Simulation summary

Crystal  Space group  Method  Remark  Energy of formation [eV/atom]  experiment
IrZnF6  R-3, #148  HSE  -  -1.94  -
Cu4AuCa  F-43m, #216  MS2  doubtful: it includes the strain energy of another functional's geometry  -0.18  -
WSn2S5Se  P3m1, #156  r²SCAN  doubtful: it includes the strain energy of another functional's geometry  -0.43  -
In3AlAs2Bi2  P3m1  PET-OMat-S (machine-learned potential)  -  -0.06  -
dinickel germanide  P63/mmc, #194  optPBE-vdW  -  -0.24  Ni2Ge (Pnma): formation enthalpy -111 kJ/mol
Pb3SnCs4Sb4  P3m1, #156  r²SCAN  -  -0.45  -
CaAgInSi2  I-4m2  rev-vdW-DF2  -  -0.16  -
cubic antiperovskite Mg3NAs  -  r²SCAN  -  -0.92  -
RhCaSiN  P4/nmm, #129  DFT-LDA  -  -1.23  -
NiB2  Pmmn, #59  HSE  -  0.08  -
Zn2MgS3  Cmc21, #36  r2SCAN+D3(BJ)  doubtful: it includes the strain energy of another functional's geometry  -1.25  -
Cu4SO3  I-42m  GGA-PBEsol  -  -0.44  -